Computed values

| crystal | space group | method | imaginary part of the interband dielectric function at 0.5 eV | imaginary part of the interband dielectric function at 0.75 eV | imaginary part of the interband dielectric function at 1 eV | imaginary part of the interband dielectric function at 1.25 eV | imaginary part of the interband dielectric function at 1.5 eV | imaginary part of the interband dielectric function at 2 eV |
|---|---|---|---|---|---|---|---|---|
| Y2Pt2Cu | Immm | r2SCAN meta-GGA | 52 | 42 | 35 | 21 | 19 | 15 |